Simulation summary

Pb6 Se4 Sn1 Te3 (space group Cm, #8), neutral Pb-site vacancy (V_{Pb}) (site 1 of 6), 42-atom cell, from the pure elements by AM05 (remark: doubtful: it includes the strain energy of another functional's geometry) -> defect formation energy 1.9 eV